HSE06 on r²SCAN geometries gives cadmium-doped c-BN (F-43m) (Cd on 1.56% of B sites, 1.3×10²¹ Cd atoms per cm³) (periodic array of neutral dopants, at the undoped r2SCAN lattice, no spin-orbit coupling) (remark: not checked against measurements; the valence band edge is ill-defined) a calculated E − E_VBM of the second-lowest minority-spin impurity band in the gap, band average of 1.00 eV, a calculated E_bottom of the second-lowest minority-spin in-gap impurity band measured from the VBM of 0.88 eV, a calculated top of the second-lowest minority-spin impurity band in the gap above the valence band edge of 1.09 eV, an occupancy of the second-lowest minority-spin band of impurity states in the forbidden gap of 56 %, an on-site Cd weight of the second-lowest spin-minority impurity band within the band gap of 20 % and a percentage of the second-lowest-energy minority-spin dopant-induced gap band residing on atoms next to cadmium of 43 %.

TASK on r²SCAN geometries gives Zn2SnO4 (P4122) with Ta on 12.5% of the Zn sites (3.1×10²¹ cm⁻³) (periodic array of neutral dopants, site beside 6 O, at the undoped r2SCAN lattice, site symmetry 1, no spin-orbit coupling) (remark: not checked against measurements; its carriers are neither clearly free nor bound) a calculated E − E_VBM of the second-lowest minority-spin impurity band in the gap, band average of 2.14 eV, a calculated E_bottom of the second-lowest minority-spin in-gap impurity band measured from the VBM of 1.47 eV, a calculated top of the second-lowest minority-spin impurity band in the gap above the valence band edge of 2.49 eV, an occupancy of the second-lowest minority-spin band of impurity states in the forbidden gap of 100 %, an on-site Ta weight of the second-lowest spin-minority impurity band within the band gap of 6 % and a percentage of the second-lowest-energy minority-spin dopant-induced gap band residing on atoms next to tantalum of 41 %.